An N atom (in C10H24N3W; bonded to 2 C and W) of the adsorbed product of the step O-H* + W(NtBu)2(NMe2)2 → O-W(NtBu)2(NMe2)* + HNMe2 on α-cristobalite SiO2(101) with 4.9 single silanols per nm² (coverage 0.61 per nm²) was studied in HSE06 ΔSCF on r2SCAN+rVV10 geometries (remark: not checked against measurements; the product may have lower forms), where its core-level N 1s binding-energy shift (relative to N bonded to 2 C and W in gaseous W(NtBu)2(NMe2)2) equals 0.77 eV. B on Si's site next to Ge on Si's site in beta-Si3N4 (P63/m) (charge -1, atom: N with 1 B at 1.58 Å, 1 Si at 1.71 Å and 1 Ge at 1.81 Å, 1.6 Å from the defect) was studied in PBEsol ΔSCF on r2SCAN geometries (remark: such values missed their lab check), where its nitrogen 1s core-electron binding energy minus its value at the same site in the defect-free lattice equals -0.86 eV and its N 1s core-level shift with respect to the site-averaged pristine bulk value equals -1.15 eV.